compound, case, theory, remark, ΔE_ads prior to reaction (< 0 when bound) [eV]
H-Si(110) surface with each top Si atom singly terminated, "etch step (*Si)SiF3 + HF(g) → *SiH + SiF4(g) (HF breaking the last Si-Si back bond; once the site has reacted with 2 HF), lateral cell size: 1.25 nm²", HSE06-D3(BJ)//r2SCAN+rVV10 with a ωB97M-V cluster correction, not checked against measurements, -0.18